Calculations on Re on Hf's site in monoclinic HfO2 [P21/c] (net spin 2 μB at charge +1 and 3 μB at charge 0) with HISS (remark: a lower electronic state was found; the host also self-traps holes; from an extrapolated curve; such barriers missed their lab check, and real ones can be far lower) yield a classical capture barrier from the configuration-coordinate curves (hole capture at charge 0) of 0.79 eV.